First-principles data

Within r2SCAN+rVV10, rutile-structured RuO$_2$(110) covered by Ag(111) is found to have an interface separation energy of 1.48 J m⁻², a work of adhesion (limited to the metal's work of cohesion) of 1.48 J m⁻², a wetting angle θ of 79 degrees and an equilibrium interfacial distance d$_0$ of 1.65 Å.

Al$_2$O$_3$(0001) (corundum type) covered by Rh(111) was studied in r2SCAN+rVV10 with HSE06 band edges, where its Schottky barrier height for electrons equals 5.54 eV.

Within r2SCAN+rVV10, Pt(111) on BN(0001) (layered boron nitride structure) is found to have an equilibrium interfacial distance d$_0$ of 3.23 Å.

C(0001) (graphite type) covered by Au(001) was studied in r2SCAN+rVV10, where its equilibrium interfacial distance d$_0$ equals 3.32 Å.

Si0.875Sn0.125/Si0.875Ge0.125 on Si(001) was studied in HSE06+SOC, where its barrier height for electrons going from the first layer to the second layer equals 0.066 eV, its barrier height for holes going from the first layer to the second layer equals 0.357 eV, its theoretical band gap E$_g$ of the first layer equals 0.600 eV and its theoretical band gap E$_g$ of the second layer equals 1.022 eV.

Within r2SCAN+rVV10, a film of MoN(11$\bar{2}$0) on PtCoO$_2$(0001) is found to have a work of separation per unit area of 5.33 J m⁻², a minimum atom–atom distance between film and substrate of 2.05 Å and a work function difference (film minus the substrate) of -1.16 eV.

a GaP(110)/ZnSe(110) heterostructure was studied in DFT-HSE06, where its barrier height for holes going from the film to the substrate equals 0.39 eV.

Within r2SCAN+rVV10 with HSE06 band edges, an AlAs(110)/CuAlSe$_2$(110) heterostructure, lattice match 3 (remark: this method missed its lab check) is found to have a barrier height for holes going from the film to the substrate of 0.30 eV and a barrier height for electrons going from the substrate to the film of -0.03 eV.

Within r2SCAN+rVV10, a film of Hf$_3$Ge$_2$(100) on Cu$_2$CdSiSe$_4$(010) is found to have a minimum atom–atom distance between film and substrate of 2.35 Å and an interface dipole potential of -1.13 eV.

an InGaP$_2$(112) [zincblende (110)]/ZnSiAs$_2$(110) heterostructure, lattice match 3 was studied in r2SCAN+rVV10 (remark: not checked against measurements), where its barrier height for holes going from the film to the substrate equals -0.22 eV and its barrier height for electrons going from the substrate to the film equals -0.16 eV.

HfO$_2$(110) (polar orthorhombic hafnia type) covered by Ta(110) was studied in r2SCAN+rVV10 (remark: this method failed a lab check: a work of adhesion's change between two substrates), where its interface separation energy equals 2.35 J m⁻², its work of adhesion (limited to the metal's work of cohesion) equals 2.35 J m⁻² and its wetting angle θ equals 100 degrees.

Within r2SCAN+rVV10, Fm-3m PtIn2(111) on P63mc ZnS(0001)A [4H polytype] is found to have a minimum atom–atom distance between film and substrate of 2.33 Å and an interface dipole potential of -0.96 eV.